hydroxyl-terminated monoclinic HfO2(-111) with 2.3 terminal and 2.3 bridged OH per nm², gain peak (mostly the C-F stretch of CF bonded to C and two F) in the infrared difference spectrum (after less before, reacting groups only, field normal to the surface, 20 cm-1 line width) of the step OH* + CF3COOH → O2CCF3* + H2O, 1.3 nm² cell
functional: r²SCAN+rVV10
remark: not checked against measurements; the product may have lower forms
IR intensity gained per cell (single-line equivalent at equal height): 130 km/mol

Ta substituting for one Mo atom at a depth of 1.4 Å in Mo(100)
functional: rev-vdW-DF2
remark: this method missed its lab check on pure metals
ΔE_sub (Ta from Ta(s), Mo to Mo(s)): -0.30 eV
segregation energy E_seg with respect to the same type of site at a depth of 4.6 Å (negative if this site is favoured): 0.03 eV

Ga/Mo co-substituted rutile TiO2 (2 Ga and 1 Mo per 8 f.u., each replacing one Ti), lowest arrangement found, stress-free, space group Imm2, the ideal rutile cell's axes a ≤ b
functional: r²SCAN+rVV10
remark: not checked against measurements; undoped rutile TiO2 comes out much too soft; includes local shifts around the defects
average a-axis polar displacement of titanium atoms: 0.033 Å
mean polar off-centring of titanium along the b axis: 0.033 Å
mean Ti polar displacement along the c axis: 0.000 Å

SiC (F-43m), recoiling C atom, bonded to 4 Si, 184-atom cell at 0 K, kicked along [0.32 -0.48 1], 26° from pointing at a bonded neighbour, on a line that passes 0.8 Å from the Si atom 1.7 Å ahead, one trajectory after a recoil of 39.1 eV
functional: r²SCAN molecular dynamics
E_kin of the PKA at 24.53 fs: 8.08 eV
E_kin of the PKA at 36.09 fs: 4.32 eV
E_kin of the PKA at 53.63 fs: 1.09 eV
E_kin of the PKA at 81.19 fs: 1.04 eV
E_kin of the PKA at 121.27 fs: 1.29 eV
E_kin of the PKA at 182.28 fs: 0.18 eV

an isolated pair of neutral Mg and Al atoms, lowest electronic state found
functional: scalar-relativistic r²SCAN
relative energy E_rel of the second-lowest vs. the lowest electronic configuration found at 0.7 Å: 0.32 eV
relative energy E_rel of the second-lowest vs. the lowest electronic configuration found at 0.8 Å: 0.72 eV
relative energy E_rel of the second-lowest vs. the lowest electronic configuration found at 0.9 Å: 0.90 eV
relative energy E_rel of the second-lowest vs. the lowest electronic configuration found at 1 Å: 0.98 eV
relative energy E_rel of the second-lowest vs. the lowest electronic configuration found at 1.8 Å: 0.59 eV
relative energy E_rel of the second-lowest vs. the lowest electronic configuration found at 2 Å: 0.13 eV

OH-terminated a-SiO2, 4.1 OH/nm², etch step (*O)3Si(OH) + HF(g) → (*O)2SiF(OH) + *OH (HF breaking the Si-O back bond), at a site where one Si atom starts bonded to O at 1.59, O at 1.61, O at 1.64, O at 1.65 Å, 1.45 nm² cell
functional: r²SCAN+rVV10
remark: this method missed its lab check on barriers; a higher saddle may lie on the way; one patch of a glass that a learned potential made; one site of one small amorphous model; the surface is metastable, as it has a lower form
intrinsic activation energy (relative to the adsorbed reactant): 1.38 eV
TS energy relative to separated reactants: 0.64 eV
reverse barrier: 0.85 eV

MgO, missing Mg atom, in its lowest form at each charge
functional: hybrid DFT (HSE06)
remark: the supercell may bias an open shell's anisotropy; not checked against measurements
hydrostatic strain-induced shift in formation energy for charge state q = 0 at ΔV/V = -1.5%: 33 meV
hydrostatic strain-induced shift in formation energy for charge state q = 0 at ΔV/V = +1.5%: -40 meV
ΔE_f at -2% biaxial strain in the (001) plane, lowest-energy defect orientation, q = 0: -7 meV
ΔE_f at +2% biaxial strain in the (001) plane, lowest-energy defect orientation, q = 0: -148 meV
ΔE_form (-1% strain, uniaxial stress ∥ [110], q = 0, most stable orientation): -4 meV
ΔE_form (+1% strain, uniaxial stress ∥ [110], q = 0, most stable orientation): -36 meV

a shorted capacitor of tetragonal (P4mm) PbTiO3 (001) between Cu(001) electrodes, 17 cation planes thick, ending in PbO, fcc Cu strained to fit the film, abrupt single-domain model, planes counted from the interface that the polarization points away from
functional: r²SCAN+rVV10
remark: not checked against measurements; the electrode is strained by up to 8.7%
out-of-plane polar offset Δz(cation–anion) at cation plane 1: 0.41 Å
out-of-plane polar offset Δz(cation–anion) at cation plane 2: 0.23 Å
out-of-plane polar offset Δz(cation–anion) at cation plane 3: 0.39 Å
out-of-plane polar offset Δz(cation–anion) at cation plane 4: 0.28 Å
out-of-plane polar offset Δz(cation–anion) at cation plane 5: 0.37 Å
out-of-plane polar offset Δz(cation–anion) at cation plane 6: 0.28 Å

tetragonal (P4mm) PbZr0.5Ti0.5O3(001) sandwiched between SrO-terminated SrMoO3(001) electrodes under short-circuit conditions, 17 cation planes thick, ending in (Zr,Ti)O2, ordered alloy, cubic perovskite SrMoO3 strained to fit the film, abrupt single-domain model, at the interface that the polarization points away from
functional: r²SCAN+rVV10
remark: not checked against measurements
interfacial Ti–Sr contact density (Ti in the film, Sr in the electrode): 12.6 per nm²
closest Ti(film)···Sr(electrode) contact: 3.44 Å
avg. contact length, film Ti to electrode Sr: 3.44 Å

am-Al2O3 with a surface OH concentration of 7.2 per nm², In atom (in C2H6In; bonded to 2 C, and to 2 O of the surface) of reacted InMe3 (split into C2H6In (on O) and CH3 (on Al)), coverage 0.90 per nm²
functional: r²SCAN ΔSCF on r²SCAN+rVV10 geometries
remark: not checked against measurements; one small patch, and a learned potential made the glass; the surface is metastable, as it has a lower form; other products may be lower
indium 3d5/2 core-electron binding energy relative to that of In bonded to 3 C in an isolated In(CH₃)₃ molecule: -0.73 eV
initial-state part of the In 3d5/2 shift (relative to In bonded to 3 C in gaseous InMe3): 0.19 eV
final-state (screening) part of the In 3d5/2 shift (relative to In bonded to 3 C in gaseous InMe3): -0.92 eV

*C2H5 → *CH3 + *CH2 on the Si-terminated (112) facet of tetragonal-phase WSi2
functional: harmonic transition-state theory on r²SCAN+rVV10//rev-vdW-DF2
remark: the same calculation in rev-vdW-DF2 missed its lab check on barriers; the surface itself rearranges
common logarithm of the rate constant of the back reaction in s⁻¹ per site, at 300 °C and unit coverages: -11.3

monoclinic (P21/c) ZrO2 with Y on 6.25% of the cation sites and Ta on 6.25% of the cation sites, clamped to the polar phase's (001) plane at +2% biaxial strain, in its own lowest orientation, one quasi-random Zr28Y2Ta2O64 cell
functional: r²SCAN+rVV10
volumetric mass density: 6.039 g/cm^3
effective frequency of the polar phonons: 343 1/cm

decomposition of *CCHCHCCHC to *CHCCHCHC and *C on N-modified Rh(111) (N adatom coverage 4.0 nm⁻²), 1.01 nm² cell
functional: harmonic transition-state theory on r²SCAN+rVV10//rev-vdW-DF2
remark: the same calculation in rev-vdW-DF2 missed its lab check on clean surfaces' barriers; the layer rearranges into a higher form than its reference, and a lower one may exist; the slab's lower magnetic state isn't used
decadic logarithm of the forward rate coefficient in s⁻¹ at 200 °C: -3.3
decadic logarithm of the forward rate coefficient in s⁻¹ at 300 °C: -0.3
decadic logarithm of the forward rate coefficient in s⁻¹ at 400 °C: 1.8
common logarithm of the rate constant of the back reaction in s⁻¹ per site, at 300 °C and unit coverages: 1.7

two-atom system of uncharged Ni and Ba in free space, lowest electronic state found, relative to the separate atoms
functional: scalar-relativistic PBE0
remark: not checked against measurements
interatomic potential energy U(r) at r = 0.3 Å: 9383.2 eV
interatomic potential energy U(r) at r = 0.35 Å: 6300.0 eV
interatomic potential energy U(r) at r = 0.4 Å: 4419.9 eV
interatomic potential energy U(r) at r = 0.45 Å: 3113.1 eV
interatomic potential energy U(r) at r = 0.5 Å: 2219.9 eV
interatomic potential energy U(r) at r = 0.6 Å: 1212.2 eV

α-AlF3(01-12) at its sixfold site, ligand transfer F* + Si(CH3)4 → CH3* + SiF(CH3)3, which hands CH3 to a top Al atom (originally bonded to 6 F), 1.92 nm² cell
functional: rev-vdW-DF2//r²SCAN+rVV10
remark: r2SCAN+rVV10 missed its lab check on barriers; a lower path may exist; the product has a lower form
maximum energy climb along the path through desorption, from any state to a later one: 2.45 eV

SiH3N(CH3)2 adsorbed on Si-terminated TaSi2(10-12)
functional: r²SCAN+rVV10//rev-vdW-DF2
remark: the same calculation in rev-vdW-DF2 missed its lab check; some starts fell apart, so it may be short-lived
adsorption energy ΔE_ads (exothermic negative): -1.82 eV
formation energy (gas-phase reference states: CH4, NH3, SiH4, H2): 0.03 eV

diamond cubic Si (Fd-3m), Ge on Si's site next to interstitial H, net spin 1 μB at charge 0 and 0 μB at charge -1, in a metastable form at charge 0
functional: r²SCAN + one-dimensional multiphonon theory with HSE06 coupling
remark: one charge is never the lowest (negative U); from an extrapolated curve; other routes probably dominate; such values missed their lab check badly, and real capture can be far faster
direct multiphonon electron capture cross-section at 300 K, charge state 0: 2.6e-19 cm²

amorphous TiO2 with 4.1 OH per nm², reaction O-[C6H11]* + Hf(NMe2)4 → O-Hf(NMe2)3* + [C6H11]NMe2 (Hf(NMe2)4 = tetrakis(dimethylamido)hafnium) at a full inhibitor layer of 3-hexyne (bound by hexyne + H* → C6H11*; 2.7 per nm²), less one molecule per cell,, 1.46 nm² cell, gas at 10 Pa
functional: transition-state theory on optB88-vdW//r²SCAN+rVV10
remark: not checked against measurements; one patch of a glass that a learned potential made; with estimated vibrations
log10 of the net turnover frequency in s⁻¹ at 150 °C, neglecting competing reactions: -0.1
log10 of the net turnover frequency in s⁻¹ at 250 °C, neglecting competing reactions: -1.2
log10 of the net turnover frequency in s⁻¹ at 350 °C, neglecting competing reactions: -1.9

substitutional F at the O site in a-InGaZnO with In:Ga:Zn = 3:1:1, at an O site originally bonded to Ga at 1.83 Å, In at 2.07 Å, In at 2.20 Å
functional: HISS
remark: a learned potential made the glass; not checked against measurements; one site in one model; includes a lasting rearrangement of the glass
(+/-) transition level below the conduction band: -0.92 eV

amorphous Ga-Zn oxide (Ga:Zn = 1:5), O atom (neighbours Zn at 1.86 Å (which has 4 O), Zn at 1.87 Å (3 O), Zn at 1.95 Å (4 O); 2.81 Å from the defect) at an O vacancy holding two H (charge 0; as two H on metals; the missing O was bonded to 4 Zn; nearest metals Zn at 1.7 Å, Zn at 1.8 Å, Zn at 2.8 Å, Zn at 2.9 Å and Zn at 3.7 Å)
functional: DFT (r2SCAN)
remark: not checked against measurements; a learned potential made the glass; with the core hole its sign may differ
initial-state O 1s core-level binding energy shift relative to the O average in the defect-free film: -0.47 eV
defect-induced initial-state shift in the O 1s binding energy of the same atom: -0.94 eV

Ga vacancy near the pseudomorphic Al0.5Ga0.5N/GaN(0001) interface, 6.0 Å into the Al0.5Ga0.5N from interface 2, the N face, (000-1), of GaN against Al0.5Ga0.5N, at a site bonded to 4 N
functional: hybrid DFT (HSE06)
remark: one site in one model; the defect moves or rebonds away from this site; this method missed its lab check
14N isotropic hyperfine interaction at the main spin-bearing atom, charge state +2: 54.1 MHz

reaction 3 Ir(EtCp)(cod)(g) + 5/2 Si2H6(g) → Ir3Si5(s) + 3 cyclo[C(CHCH3)CHCHCHCH](g) + 3 CHCCCH(g) + 6 C2H2(g) + 18 H2(g), cod: 1,5-cyclooctadiene
functional: ωB97M-V with measured sublimation enthalpies and rev-vdW-DF2's formation energy of the solid
remark: this method missed its lab check
enthalpy of reaction at 298 K: 24.81 eV

scission of surface-bound CCHCCO into surface-bound CCHC and CO on Ru(10-15)
functional: harmonic transition-state theory on r²SCAN+rVV10//rev-vdW-DF2
remark: the same calculation in rev-vdW-DF2 missed its lab check on barriers
decadic logarithm of the forward rate coefficient in s⁻¹ at 200 °C: 9.4
decadic logarithm of the forward rate coefficient in s⁻¹ at 300 °C: 10.1
decadic logarithm of the forward rate coefficient in s⁻¹ at 400 °C: 10.7
common logarithm of the rate constant of the back reaction in s⁻¹ per site, at 300 °C and unit coverages: 2.4

amorphous InGaZnO4 (cooled at 3 K/ps), O atom (bonded to 3 In and 1 Ga; to 2 In and 1 Ga without the defect; 3.31 Å from the defect) at an O vacancy holding one H (charge +1; as H on metal; the missing O was bonded to 1 In and 2 Ga; nearest metals Ga at 1.5 Å, Ga at 2.0 Å, In at 2.5 Å, In at 3.2 Å and Ga at 3.6 Å)
functional: DFT (r2SCAN)
remark: not checked against measurements; a learned potential made the glass; includes a lasting rearrangement of the glass; without the cell's charged background, about 0.2 eV higher per unit of positive charge; with the core hole its sign may differ
initial-state O 1s core-level binding energy shift relative to the O average in the defect-free film: 0.31 eV
defect-induced initial-state shift in the O 1s binding energy of the same atom: 0.72 eV